BaCaO6Zr2 (#123) by hybrid DFT (HSE06) => calculated band gap 4.8 eV
Al2InO6Sc (#164) by DFT (PBEsol) => unit-cell parameter a 3.240 Å, c lattice constant 11.70 Å, crystallographic density Dx 4.836 g/cm3, mean nearest-neighbor separation 1.925 Å
OP3Zr4 (#65) by LAK => calculated band gap 0.0 eV
HfZr2TiO8 (C222), +1.5% biaxial strain in the (010) plane by DFT (PBEsol) (remark: without LO-TO splitting) => top zone-centre optical mode 787 cm-1
InTi3 (#123) by HISS (remark: doubtful: the cell is unstable against strain in DFT) => G_Hill 65.17 GPa, E_Hill 166.9 GPa, second-order elastic constant C11 186.7 GPa, second-order elastic constant C12 94.58 GPa, second-order elastic constant C13 112.5 GPa, second-order elastic constant C33 138.2 GPa
Ru6Co6CuNi3 (Fmm2) by DFT (PBEsol) => ΔHf 0.1 eV/atom
Mo3Nb2Ta4 (#164) by r²SCAN+rVV10 (remark: doubtful: it includes the strain energy of another functional's geometry) => ΔHf -0.1 eV/atom
AuI (Cmcm) by PET-OMAD-S+D3(BJ) (machine-learned potential) => G_Hill 13.54 GPa, E_Hill 34.53 GPa, Poisson's ratio (Voigt–Reuss–Hill average) 0.275
Al4SnSiS2 (I-4) by mBEEF => volume 23 Å3/atom
Fe6Ge6Mn (#191), ε_[11-20] = -2%, uniaxial by PBEsol+DMFT => maximum dynamically screened moment of a d shell in the paramagnetic state 3.624 μ_B, max. instantaneous d moment 3.752 μ_B
cadmium metaborate (CdB2O4) (#87) by hybrid DFT (HSE06) => volume 11 Å3/atom
LiRhTlV (#216) by DFT (PBEsol) => crystallographic density Dx 10.15 g/cm3, mean nearest-neighbor separation 2.687 Å, unit-cell parameter a 6.205 Å, average nearest-neighbor distance at the 8-coordinate V site 2.687 Å
BaO3Pd (#194) by DFT (PBEsol) (remark: without LO-TO splitting) => top zone-centre optical mode 594 cm-1
MnNi2Ta (#139) by PET-OMat-S (machine-learned potential) (remark: without LO-TO splitting) => top zone-centre optical mode 242 cm-1
MoNbTe4 (#38) by BEEF-vdW => ΔHf -0.3 eV/atom
CaMgRb2Sb2 (#115), ε_[001] = +1%, uniaxial by DFT (PBEsol) => electron effective mass m* 0.16 m_e
Ir3MnNb2 (#65), parallel spins by DFT (PBEsol) => net magnetization 0.1 μB/atom
NbS3Te3Ti2 (#156) by r²SCAN+D3(BJ) => crystallographic density Dx 5.433 g/cm3, mean nearest-neighbor separation 2.590 Å, unit-cell parameter a 3.542 Å, c lattice constant 18.79 Å, average nearest-neighbor distance at the 6-coordinate Ti site 2.592 Å
B2Co2Mg (#139) by DFT (r2SCAN) => density of states within about 0.2 eV of the Fermi energy 0.234 states/eV per atom, G_Hill 117.4 GPa, E_Hill 292.8 GPa, second-order elastic constant C11 321.2 GPa, second-order elastic constant C12 155.0 GPa, second-order elastic constant C13 117.3 GPa
NiPd5Si3 (I-4m2), -1.5% uniaxial strain along [100], other dimensions held by HSEsol => calculated band gap 0.0 eV
AlGaN5Sc3 (#44) by DFT (PBEsol) => vt (polycrystal) 5.407 km/s, elastic-constant Debye temperature TD 817.6 K
Cu2GeHgSe2Te2 (#38), uniaxially strained by +3.6% along [100], zero transverse strain by DFT (r2SCAN) => E(ε) − E(0) 8.810 meV per atom, uniaxial stress (tension positive) 3.074 GPa
AgBaO4P (#112) by DFT (r2SCAN) => ΔHf -2.3 eV/atom
Na4O5S (#79) by DFT-LDA => calculated Eg^dir 1.905 eV